Calculated properties

formula & symmetry & system & functional & remark & result \\
\hline
wurtzite cadmium monosulfide & - & cadmium-site silver (AgCd) & HSE06 & a lower state may be missing & zero phonon line (electron capture at charge 0) 1.66 eV; relaxation energy (electron capture at charge 0) 0.27 eV; mean phonon energy (electron capture at charge 0) 30 meV; lower bound on the Huang Rhys factor (electron capture at charge 0) 8.9; classical barrier to nonradiative capture (electron capture at charge 0) 1.80 eV; emission peak if radiative (electron capture at charge 0) 1.39 eV \\
clean Cu2O(111) surface & - & ordered monolayer of the phosphonic acid C10H6F17O3P (R-PO(OH)2 → RPO3H* + H*, R = 1H,1H,2H,2H-perfluorodecyl, H* on a surface anion) & optB88-vdW on rev-vdW-DF2 geometries & not checked against measurements; a non-stoichiometric surface may be more stable; a small difference, which magnifies errors; at one density or more, a proton has passed between the heads, so the equation gives their average form; at one density or more, includes a rearrangement of the surface; at one density or more, protons moved, so the layer isn't quite the equation's product & reaction energy per added molecule (on going from 1.61 to 2.15 per nm², negative if favourable) -3.7 eV \\
NbAs & I41md & free-standing 1.77 nm thick (001) film, 12 atomic layers, unlike faces with the top one Nb-terminated, with 8.3 F atoms/nm² adsorbed in an ordered layer on the top face, 300 K, current along the less conductive in-plane <100> axis & r²SCAN & not checked against measurements; for the clean film: magnetic here, unlike the bulk, perhaps spuriously & ratio to the clean film's ballistic conductance (along the same crystal direction) 0.783 \\
zinc-blende Ge0.5Si0.5 & - & germanium-site bromine (BrGe) & G0W0 from r2SCAN + r2SCAN relaxation energies & a charge may not be stable; a lower state may be missing; not converged with the cell's size; not checked against measurements & transition level above valence band (+2/+1) 0.21 eV \\
amorphous indium gallium zinc oxide with an atomic ratio of In:Ga:Zn = 1:2:1 & - & O atom (bonded to 3 Ga and 1 Zn; 3.05 Å from the defect) at an O vacancy (charge +2; the missing O was bonded to 1 In and 2 Ga; nearest metals In at 1.8 Å, Ga at 2.1 Å, Ga at 2.9 Å, Zn at 3.2 Å and Ga at 3.3 Å) & r²SCAN & not checked against measurements; a learned potential made the glass; without the cell's charged background, about 0.2 eV higher per unit of positive charge; with the core hole its sign may differ & initial-state O 1s binding-energy shift (relative to its element's mean in the defect-free film) 0.47 eV; initial-state O 1s binding-energy shift (relative to the same atom without the defect) 0.00 eV \\
gas-phase dissociative ionization e⁻ + MoO2Cl2(OMe2) → MoO2Cl(OMe2) + Cl⁺ + 2 e⁻ & - & - & B2GP-PLYP-D3(BJ)//ωB97X-D3(BJ) & not checked against measurements & thermochemical threshold energy at 0 K 16.62 eV \\
Mo(CH3C(CH2)(CH3)N)((CH3)3CN)(N(CH3)2)2 adsorbed on Mo(110) & - & - & rev-vdW-DF2 & some starts fell apart, so it may be short-lived & shortest bond from adsorbate Mo to surface Mo 2.55 Å; shortest bond from adsorbate C to surface Mo 2.24 Å; shortest bond from adsorbate H to surface Mo 2.05 Å; shortest bond from adsorbate N to surface Mo 2.10 Å; C-H bond length within the adsorbate 1.15 Å; longest C-C bond length within the adsorbate 1.57 Å \\
clean (110) surface of tungsten & - & reaction Hf(NMe2)4 → C8H23HfN4* + H* (by C-H scission; Hf(NMe2)4 = tetrakis(dimethylamido)hafnium) at a full inhibitor layer of butanal (bound by butanal → C4H7O* + ½ H2; 4.0 per nm²), slab cell with a surface area of 1.48 nm² & rev-vdW-DF2//r2SCAN+rVV10 & not checked against measurements; an unconfirmed saddle & transition-state energy (relative to the separated reactants) 0.86 eV; activation barrier (from the adsorbed state) 1.43 eV; shift of the transition-state energy by the inhibitor (inhibited less uninhibited surface, each at its best site) 3.90 eV \\
vacancy-compensated Al-doped Pca2₁ ZrO2, Al on 6.25% of cation sites and vacancies on 1.56% of O sites & - & (001) film, εxx = εyy = -3%, single SQS cell (Zr30Al2O63), lowest unconstrained switching pathway found, 32 f.u. switched & HSE06 on r2SCAN+rVV10 geometries & - & computed band gap (at the transition state) 5.2 eV \\
gas-phase dissociative electron attachment e⁻ + Si(OH)3(OEt) → Si(OH)2(OEt) + OH⁻ & - & - & PBE0-D3(BJ)//ωB97X-D3(BJ) & not checked against measurements & thermochemical threshold energy at 0 K 4.05 eV \\
bare TiN(100) & - & surface N atom (bonded to 5 Ti, and to Si of the adsorbate; 0.3 Å above the adsorbate-free surface's top heavy atom) beside the adsorbed product of the step SiMe3(NMe2) → SiMe3* + NMe2*, coverage 0.86 per nm² & r2SCAN ΔSCF on r2SCAN+rVV10 geometries & its lab check passed, but had no case like this; the product may have lower forms & core-level N 1s binding energy (from the Fermi level, calibrated to one measured line) 397.61 eV; core-level N 1s binding-energy shift (relative to the substrate's own line) 0.39 eV; initial-state part of the N 1s shift (relative to the substrate's own line) 0.08 eV; final-state (screening) part of the N 1s shift (relative to the substrate's own line) 0.31 eV \\
pristine iridium (111) substrate & - & F atom (bonded to N; one of 3 alike) of intact adsorbed NF3, at a coverage of 0.98/nm² & r2SCAN ΔSCF on r2SCAN+rVV10 geometries & not checked against measurements; at best metastable, as a reacted form is lower & core-level F 1s binding-energy shift (relative to F bonded to N in gaseous NF3, after adding the adsorbate-free surface's work function) -3.53 eV; initial-state part of the F 1s shift (relative to F bonded to N in gaseous NF3, after adding the adsorbate-free surface's work function) 0.80 eV; final-state (screening) part of the F 1s shift (relative to F bonded to N in gaseous NF3, after adding the adsorbate-free surface's work function) -4.33 eV \\
bare Si(100), with buckled dimers (p(2×2)) & - & PCl3 adsorbed, 1.18 nm² cell, gas at 10 Pa & transition-state theory on r2SCAN+rVV10 & - & log10 of the equilibrium fractional coverage by the intact molecule, ignoring reactions (250 °C) -3.1 \\
ZrO2 with the monoclinic P21/c structure and 18.8% cationic substitution by Ge & - & stress-free, Zr26Ge6O64 SQS supercell, one configuration & r2SCAN+rVV10 & the monoclinic phase is strongly distorted & effective coordination number of Ge 5.0; mean bond length of Ge 1.879 Å; effective coordination number of Zr 6.2; mean bond length of Zr 2.115 Å; effective coordination number of O 2.8; mean bond length of O 2.054 Å \\
first transition state in the aqueous cleavage of the Si-Ge bond of Si(OSiH3)2(GeH3)-GeH3 (a cluster model of SiGe under its native oxide) by OH⁻ & - & 3 further explicit waters, etchant at 1 mol/L, associative path; at this point: Si-O forms and H transfer & ωB97M-V/SMD//B3LYP-D4 & - & Si-Ge Wiberg bond order (bond to the leaving group) 0.92; intrinsic atomic orbital charge on the central Si 1.13 e; intrinsic atomic orbital charge on the leaving Ge 0.19 e; Si-O Wiberg bond order (forming bond) 0.08 \\
NH2/NH-terminated β-Si3N4(0001) (6.0 NH2 nm⁻², 6.0 NH nm⁻²) & - & band of the antisymmetric N-H stretch of hydrogen-bonded NH2 bonded to two Si (one mode per cell) at the reacting site after the step N-MoF5* + NH3 → N-MoF4(NH2)* + HF (earlier: MoF6 binds at N-H and loses F as HF; one surface proton had also moved), A_cell = 1.5 nm² & GGA-PBEsol & not checked against measurements; the product may have lower forms & infrared intensity (per cell, field normal to the surface) 150 km/mol \\
hydroxylated m-HfO2(001) (7.6 bridging OH nm⁻²) & - & reaction O-H* + Si2Cl6 → O-Si(SiCl3)Cl2* + HCl (first ligand exchange; SiCl3 = trichlorosilyl), lateral cell area of 1.06 nm² & r2SCAN+rVV10 & not checked against measurements & adsorption energy before reaction (negative if bound) -2.19 eV; reaction energy (from the separated reactants to the separated products, at the best site found) -1.86 eV \\
interstitial N at the Σ9 (221)[1-10] symmetric tilt grain boundary in CsCl-type RuAl & - & 3.75 solute atoms per nm² & r2SCAN + Landauer transport & this method missed its lab check on pure metals' clean boundaries; may not be converged & specific resistance added to the clean boundary's 0.486 fΩ m²; specific resistance 1.34 fΩ m²; mean electron reflection probability 64.8 %; Landauer conductance per area 0.4852 ×10¹⁵ S/m² \\
monoclinic (P21/c) ZrO2 with Ti on 6.25% of the cation sites & - & clamped to the polar phase's (001) plane at +3% biaxial strain, in its own lowest orientation, one quasi-random Zr30Ti2O64 cell & r2SCAN+rVV10 & - & effective coordination number of Ti 5.2; mean bond length of Ti 1.984 Å; effective coordination number of Zr 6.6; mean bond length of Zr 2.143 Å; effective coordination number of O 3.3; mean bond length of O 2.135 Å \\
fcc Cu Σ3 (11 11 -1)/(115) [1-10] asymmetric tilt grain boundary & - & - & r²SCAN & may depend on the cell's size & radius of the largest interstitial hole, to the nearest nucleus 1.92 Å \\
pristine Ru(0001) slab & - & band of the rock of CH3 bonded to Ru and Si (the 2nd highest in wavenumber of 3 such; one mode per cell) at the reacting site before the step Cl* + SiMe3* → SiMe3Cl (earlier: SiMe3Cl dissociates at its bond to Cl), A_cell = 1.0 nm² & rev-vdW-DF2 & not checked against measurements & infrared intensity (per cell, field normal to the surface) 0.3 km/mol \\
Co(EtCp)2 adsorbed on Si-terminated CoSi2(111) & - & - & rev-vdW-DF2 & - & longest C-C bond length within the adsorbate 1.54 Å; longest Co-C bond length within the adsorbate 2.07 Å \\
interstitial H near the interface of SiO2 on the polar faces of 4H-SiC & - & 4.1 Å into the amorphous SiO2 from interface 2, the C face, (000-1), of 4H-SiC against SiO2, bonded to 1 O at charge +1, bonded to 1 Si at charge -1 & HSE06 & one site in one model & net spin moment (charge state 0) 1 μB; intrinsic atomic orbital (IAO) charge of the H atom (charge state 0) 0.01 e; largest Hirshfeld spin of one atom, on H (charge state 0) 0.82 μB \\
first transition state in the aqueous cleavage of the Si-N bond of Si(NHSiH3)3-NH2 (a cluster model of silicon nitride) by HF with H3PO4 & - & 3 further explicit waters, etchant at 1 mol/L, its parts already together, associative path; at this point: Si-O forms & ωB97M-V/SMD//B3LYP-D4 & - & Si-N Wiberg bond order (bond to the leaving group) 0.48; intrinsic atomic orbital charge on the central Si 1.74 e; intrinsic atomic orbital charge on the leaving N -0.76 e; Si-O Wiberg bond order (forming bond) 0.16 \\